First-principles data

We ran r2SCAN on V_C near the interface of SiO2 on polar 4H-SiC surfaces (interface model 3) (C-terminated (000-1) 4H-SiC/SiO2 interface 2, site 0.7 Å from it on the 4H-SiC side, bonded to 4 Si) (remark: one site in one model; one charge is only metastable; the defect moves or rebonds away from this site; includes a wider rearrangement of the stack; the same calculation in HSE06 missed its lab check) and found that its Et − Ev (+1/0), 4H-SiC is -1.20 eV, its Et − Ev (0/-1), 4H-SiC is 4.95 eV and its Et − Ev (0/-2), 4H-SiC is 3.79 eV.